First-principles data

When ordered W0.5Mo0.5S1.75Se0.25 (P3m1, No. 156) is calculated with GFN1-xTB (tight binding) (remark: doubtful: it relaxed to a cell whose proportions differ from the given one's by over 8%), the electron effective mass is 0.84 m_e.

We ran HSE06 on Hg4BeTe5 (I-4, No. 82) and found that its calculated band gap is 0.66 eV.

When TiSTe (P-6m2, No. 187) (pressure: 3 GPa) is calculated with r²SCAN+D3(BJ), the volume is 21.3 Å³/atom.

We ran MACE-MPA-0 (machine-learned potential) on Au2GeS3 (Cc, No. 9) and found that its formation energy is -0.07 eV/atom.

When ordered In0.2Ga0.8P0.4As0.6 (R3m, No. 160) ((0001) biaxial strain, ε = -2.4%) is calculated with PBEsol (remark: without LO-TO splitting), the highest zone-center phonon is 377 cm-1.

We ran PET-OMAD-S (machine-learned potential) on TiMoHfN3 (P-3m1, No. 164) and found that its elastic constant C44 is 165.6 GPa, its Poisson's ratio (Hill average) is 0.348, its longitudinal speed of sound in a polycrystal is 6.231 km/s, its transverse speed of sound in a polycrystal is 3.011 km/s and its elastic Debye temperature is 464.2 K.

When Zr2SiGeO8 (I-4m2) is calculated with HSE06, the calculated band gap is 6.45 eV.

When MgBaSe2 (P4/mmm, No. 123) is calculated with vdW-DF3-opt1, the volume is 29.6 Å³/atom.

When NbAu3Se2Te2 (Cmm2, No. 35) is calculated with SevenNet-0 (machine-learned potential), the volume is 31.2 Å³/atom.

When GaBiO3 (Pcca, No. 54) (-2.4% [001] uniaxial strain) is calculated with PET-OMAD-S (machine-learned potential), the volume is 13.7 Å³/atom.

In the lab, Ti3C2Si (P63/mmc) shows a resistivity of 22 μΩ cm. We ran PBEsol on Ti3C2Si MAX phase and found that its resistivity at 300 K is 15.5 μΩ cm.

We ran GFN1-xTB (tight binding) on Al8NP7 (P-4m2, No. 115) and found that its bulk modulus is 71 GPa.

When RhMnTiSi (F-43m, No. 216) is calculated with PBEsol, the elastic constant C44 is 112.5 GPa, the Poisson's ratio (Hill average) is 0.283, the longitudinal speed of sound in a polycrystal is 7.198 km/s, the transverse speed of sound in a polycrystal is 3.959 km/s and the elastic Debye temperature is 567.9 K.

When CdSbI (P21/m, No. 11) is calculated with HSE06+D3(BJ), the electron effective mass is 0.18 m_e.

When GeBiTe3 (R-3) (on the lattice of SiBiTe3) is calculated with PET-OMat-S+D3(BJ) (machine-learned potential), the lowest optical phonon at the zone centre (negative if imaginary) is 26.62 cm⁻¹.

We ran r²SCAN on LaPd2Cd (R-3m) and found that its formation energy is -0.72 eV/atom.

We ran PBEsol on ZnSr3N2O (P4/mmm, No. 123) and found that its volume is 17.9 Å³/atom.

When GaHf2Sb3 (P-4m2, No. 115) (keeping the Hf2SnSb3 lattice) is calculated with r²SCAN, the resistivity from phonons at 300 K (in the basal plane) is 43.30 μΩ cm, the resistivity from phonons at 300 K (along c) is 156.3 μΩ cm, the electron-phonon coupling constant λ is 0.670 and the electrons' mean free path at 300 K is 4.211 nm.

When Rh2RuCuSc8 (I4/mmm, No. 139) is calculated with SOGGA11, the formation energy is -0.48 eV/atom.

We ran HSE06 on V2HfSrO8 (C2/m, No. 12) and found that its calculated smallest direct gap is 4.719 eV.

When Ga2Fe2Si (C2/m, No. 12) is calculated with r²SCAN (remark: doubtful: the cells may be in different spin or electronic states, so their differences needn't come from the stated change), the highest zone-centre vibration of the computed cell is 402.5 cm⁻¹.

When MgSO4 (I-4) (+1% uniaxial strain along [001]) is calculated with PBEsol, the energy relative to the unstrained cell is 0.038 meV/atom and the uniaxial stress, positive in tension is 0.162 GPa.

We ran PBEsol on InCaGeH (P3m1, No. 156) (remark: doubtful) and found that its static dielectric constant is 31.1.

When Ag2PtPd3S6 (P-3m1, No. 164) (pressure: 16 GPa) is calculated with HSE06, the change in volume is -15.62 %.

When ordered ZnGe0.5Si0.5Sb0.5P1.5 (P1, No. 1) is calculated with PET-MAD-S 1.6 (machine-learned potential), the bulk modulus is 71 GPa.

We ran HSEsol+SOC on ZrTe2 (zirconium ditelluride) (R-3m, No. 166) (+1.2% [11-20] uniaxial strain) and found that its density of states within about 0.2 eV of the Fermi level is 0.175 states/eV per atom and its mean Fermi velocity is 4.762 10⁵ m/s.

When KNaPH (P3m1) is calculated with PBEsol, the elastic constant C13 is 4.25 GPa, the elastic constant C33 is 30.16 GPa, the elastic constant C44 is 4.91 GPa, the Poisson's ratio (Hill average) is 0.282, the longitudinal speed of sound in a polycrystal is 4.264 km/s and the transverse speed of sound in a polycrystal is 2.350 km/s.

We ran r²SCAN on Hf2FeLiO6 (R3, No. 146) (remark: doubtful) and found that its electron effective mass is 4.85 m_e.

When trigonal silver dicyanamide (P3121, No. 152) (shear strain of +2.25% between the [0001] and [11-20] directions) is calculated with r²SCAN (remark: without LO-TO splitting), the highest zone-center phonon is 2391 cm-1.

When SrLa2S2F4 (I4/mmm) is calculated with optPBE-vdW, the lowest optical phonon at the zone centre (negative if imaginary) is 70.61 cm⁻¹.

We ran r²SCAN on Rb2CaMgF6 (Fm-3m) (remark: doubtful) and found that its hole mass (harmonic mean over directions) is 3.325 m_e.

When PbRh4Sr4Si3 (I4mm, No. 107) is calculated with PBEsol, the density of states within about 0.4 eV of the Fermi level is 0.549 states/eV per atom, the shear modulus (Hill average) is 26.68 GPa, the Young's modulus (Hill average) is 63.57 GPa, the elastic constant C11 is 153.1 GPa, the elastic constant C12 is 19.65 GPa and the elastic constant C13 is 24.90 GPa.